Cr2 F6 Li1 [No. 102] by r2SCAN+U → density 3.66 g/cc
hP16-WB$_{3}$ [No. 194] by GGA-PBE → density 9.70 g/cc, energy above the lowest-energy combination of other phases 10 meV/atom, cohesive energy E$_{c}$ 7.08 eV/atom, electronic density of states at the Fermi level N(E$_{F}$) 0.07 per eV per atom
W3B [Pnma], no spin by r2SCAN meta-GGA → density 17.55 g/cc, cohesive energy E$_{c}$ 7.62 eV/atom, electronic density of states at the Fermi level N(E$_{F}$) 0.46 per eV per atom
Rh2 Th1 U1 [No. 216] by GGA-PBE → density 14.83 g/cc, energy above the lowest-energy combination of other phases 299 meV/atom, cohesive energy E$_{c}$ 6.41 eV/atom, electronic density of states at the Fermi level N(E$_{F}$) 0.44 per eV per atom
H1 O2 Rh1 [No. 31], non-spin-polarized by optB86b-vdW → density 6.81 g/cc
F6 Mg1 Pb1 [No. 148] by GGA-PBE → density 4.67 g/cc, energy above the lowest-energy combination of other phases -49 meV/atom, cohesive energy E$_{c}$ 3.94 eV/atom
Fe1 Mo1 O4 [No. 113] by r2SCAN+U → density 5.49 g/cc, energy above the lowest-energy combination of other phases 7 meV/atom [measured: Fe1 Mo1 O4 (β (MnMoO4 type, monoclinic), C2/m): density 4.368 g/cm³ (X-ray density)]
Mg2Mn3O8 [R-3m] by r2SCAN+U → density 4.01 g/cc
CaAs2O6 [P-31m] by r2SCAN+rVV10 → density 4.64 g/cc, energy above the lowest-energy combination of other phases -96 meV/atom, cohesive energy E$_{c}$ 4.82 eV/atom
Fe3 Mo2 O18 V3 [No. 143] by r2SCAN+U → density 2.79 g/cc, energy above the lowest-energy combination of other phases 27 meV/atom
H2 Mg1 [No. 227] by r2SCAN meta-GGA → density 1.71 g/cc, energy above the lowest-energy combination of other phases 1011 meV/atom, cohesive energy E$_{c}$ 1.38 eV/atom [measured: H2 Mg1 (P42/mnm): density 1.4 g/cm³, cohesive energy 658.3 kJ/mol (enthalpy of atomisation at 298 K)]
Cs2TlNiO4 [I-4] by r2SCAN+U → density 6.23 g/cc, energy above the lowest-energy combination of other phases 70 meV/atom
D03 Fe3Co [Fm-3m] by r2SCAN meta-GGA → density 8.22 g/cc, energy above the lowest-energy combination of other phases 17 meV/atom, cohesive energy E$_{c}$ 4.79 eV/atom, electronic density of states at the Fermi level N(E$_{F}$) 0.32 per eV per atom
K1 Sb1 Sn1 [No. 186] by r2SCAN meta-GGA → density 4.21 g/cc, energy above the lowest-energy combination of other phases -43 meV/atom, cohesive energy E$_{c}$ 2.66 eV/atom
F4 Mn1 Zn1 [No. 30] by r2SCAN+U → density 4.49 g/cc
SbBrF2 [C2] by PBE+D3 → density 4.03 g/cc
In1 Li4 [No. 166] by r2SCAN meta-GGA → density 2.56 g/cc, energy above the lowest-energy combination of other phases 4 meV/atom, cohesive energy E$_{c}$ 1.99 eV/atom, electronic density of states at the Fermi level N(E$_{F}$) 0.33 per eV per atom
Ga4 H4 Sr1 Yb1 [No. 164] by r2SCAN meta-GGA → density 6.18 g/cc, energy above the lowest-energy combination of other phases 13 meV/atom, cohesive energy E$_{c}$ 2.93 eV/atom, electronic density of states at the Fermi level N(E$_{F}$) 0.09 per eV per atom
Ba2 La1 O6 Ta1 [No. 225] by GGA-PBEsol → density 7.10 g/cc
Ga1 Se2 Tl1 [No. 140] by GGA-PBE → density 6.49 g/cc, energy above the lowest-energy combination of other phases 18 meV/atom, cohesive energy E$_{c}$ 3.04 eV/atom [measured: density 6.72 g/cm³ (TlSe type, high-pressure form II, directly measured density)]
C1 Cs4 O3 Pt1 [No. 8] by r2SCAN+rVV10 → density 5.64 g/cc, energy above the lowest-energy combination of other phases 29 meV/atom, cohesive energy E$_{c}$ 4.13 eV/atom
Ba(OH)$_{2}$·H$_{2}$O [No. 26] by r2SCAN+rVV10 → density 3.81 g/cc, energy above the lowest-energy combination of other phases 23 meV/atom, cohesive energy E$_{c}$ 4.15 eV/atom [measured: Ba(OH)2(H2O) (phase not stated): density 3.743 g/cm³ (powder, relative density)]
CsLuCd2Te4 [P3m1] by r2SCAN meta-GGA → density 5.84 g/cc, energy above the lowest-energy combination of other phases 26 meV/atom, cohesive energy E$_{c}$ 3.08 eV/atom
Cr1 P1 Sr1 [No. 129] by r2SCAN+rVV10 → density 3.88 g/cc, energy above the lowest-energy combination of other phases 71 meV/atom, cohesive energy E$_{c}$ 3.87 eV/atom, electronic density of states at the Fermi level N(E$_{F}$) 0.41 per eV per atom